Simulation summary

We ran DFT (PBEsol) on interstitial F at the Σ9 (221)[1-10] symmetric tilt grain boundary in fluorite CoSi2 (with 0.79 solute atoms per square nanometre) (remark: not checked against measurements) and found that its segregation energy from the same sort of site in bulk CoSi2 (negative if bound) at the most stable site is -1.71 eV.